Calculated properties

calcium rhodium copper antimonide (Ca2Rh3CuSb4) (#21), Hf replacing Ca (Hf(Ca)), 1 in 6 | GGA-PBEsol | average DOS within approximately ±0.4 eV of the Fermi level 0.531 states/eV per atom
Zr3CoAl3Sn2 (P31m), neutral Al vacancy, 27-atom cell | HSE | average DOS within approximately ±0.4 eV of the Fermi level 0.388 states/eV per atom | electron spin polarization in an energy window around E_F 12.25 % | net μ_spin per cell 4.497 μ_B | maximum local spin moment 1.532 μ_B
Ag4Al3 intermetallic (#139), (101) facet, 8.5 Å film | TM | work function Φ 4.17 eV
GaSnBi intermetallic (#107), (110) facet, 12.2 Å film | r²SCAN | E_surf 0.28 J/m^2